formula  symmetry  system  theory  remark  calculated energy gap [eV]
In2GaAlN4  P3m1  -  B3PW91  -  1.85
oxygen (O)  P42/mnm  pressurized to 1.5 GPa  ωB97X  -  8.78
CsRuO3  P21/c  -  r²SCAN  not the ground state; doubtful  0.76
Be2SnPbBi4  I-4  on the lattice of Be2SnPbSb4  HSE06  -  0.00
C6F8O4  P-1  -3% uniaxial deformation along [100]  HSE06+D3  -  4.32
Fe4Ir  I4/m  -  WC  -  0.00
WNbSeTe3  P3m1  +0.75% shear strain between [1-100] and [11-20]  LDA  -  0.00
C3H5N3O8  Cmc21  pressurized to 2 GPa  HSE06+D3(BJ)  -  5.53
As2OS2  P4/nmm  -  r²SCAN  -  0.00
ScHfGa4  F-43m  -  HISS+SOC  -  0.00
Nb2Mn2FeAl  Cmcm  -  HSE06  -  0.00
MnFe4Pd2Ni  P4/mmm  +2.4% uniaxial deformation along [100]  PBEsol+DMFT  -  0.00
Sc4PAsBi2  Cmmm  P2/m chemical order, 62% hetero-pairs  HSE06  -  0.00
manganese(II) nitride (Mn3N2)  I4/mmm  -1.5% uniaxial deformation along [001]  GGA-PBEsol  not the ground state  0.00
CrBiS2  C2/m  -  HSE06  -  0.00
zinc metasilicate (ZnSiO3)  R3c  -  r2SCAN+SOC  -  4.50